First-principles data

[r2SCAN] ThSb2 (P4/nmm): net magnetic moment μ = 0.0 Bohr magnetons per atom
[r2SCAN+rVV10] LaMg₂RuO₆ (C2/m): net magnetic moment μ = 0.0 Bohr magnetons per atom